Calculated properties

WMoO4 (R3m) by r2SCAN+rVV10 → formation energy -2.08 eV per atom
ordered Ba0.25Sr0.75GaSi (P-6m2) by PBEsol → elastic constant C33 82.15 GPa, elastic constant C44 41.00 GPa, highest zone-centre vibration of the computed cell 365.2 cm⁻¹, energy of mixing from SrGaSi and BaGaSi in the P-6m2 structure 5.236 meV/atom, Poisson's ratio (Hill average) 0.198, longitudinal speed of sound in a polycrystal 5.000 km/s
HfIn2MgO6 (R3) by HSE06 → calculated band gap 4.23 eV
AsCaMg2P (P3m1), superlattice, 1/1 stacking by r2SCAN → density 2.886 g/cm³, mean distance to the nearest neighbour 2.689 Å, lattice constant a 4.286 Å, lattice constant c 7.037 Å, mean distance from As to its 7 nearest neighbours 2.820 Å, mean distance from P to its 7 nearest neighbours 2.788 Å
CuLuSe2 (C2/m) by SCAN0 → calculated band gap 2.89 eV
Al4InNAs4 (Imm2) by PBEsol → bulk modulus 79 GPa
AsCaClMg (R-3m), under an applied pressure of 1.5 GPa by HSE06+D3 → lowest optical phonon at the zone centre (negative if imaginary) 76.64 cm⁻¹
AlScZr2 (P4/mmm) by BEEF-vdW → lowest optical phonon at the zone centre (negative if imaginary) 110.7 cm⁻¹
AsSSc2 (R-3m) by PBEsol → elastic Debye temperature 475.6 K
Ba2O4Sn (Fddd) by SevenNet-l3i5 (machine-learned potential) → shear modulus (Hill average) 21.49 GPa, Young's modulus (Hill average) 57.91 GPa, Poisson's ratio (Hill average) 0.348, longitudinal speed of sound in a polycrystal 4.214 km/s, transverse speed of sound in a polycrystal 2.036 km/s, elastic Debye temperature 247.2 K
O5PbTi2 (Pmmn), under an applied pressure of 3 GPa by evGW0@PBEsol → calculated band gap 4.44 eV
NiSi2 (Fm-3m), +3.6% biaxial strain in the (111) plane by GFN1-xTB (tight binding) → energy relative to the unstrained cell 13.52 meV/atom, mean in-plane stress, positive in tension 3.722 GPa
Cl6MgMo (R-3) by HSE06 (remark: without LO-TO splitting) → highest zone-center phonon frequency 349 cm⁻¹
CuHf2Ru (Fm-3m), -0.8% [110] uniaxial strain by PBEsol → density of states within about 0.2 eV of the Fermi level 0.731 states/eV per atom, mean Fermi velocity 3.806 10⁵ m/s, energy relative to the unstrained cell 0.441 meV/atom, uniaxial stress, positive in tension -1.078 GPa
Al2Hg (Fm-3m), with the lattice vectors of AuAl2 by SOGGA → density of states within about 0.2 eV of the Fermi level 0.246 states/eV per atom, mean Fermi velocity 8.725 10⁵ m/s
AgAs2In3Se2 (P-4m2) by r2SCAN (remark: doubtful: the gap is so narrow that the bands may be crossed or inverted) → calculated band gap 0.02 eV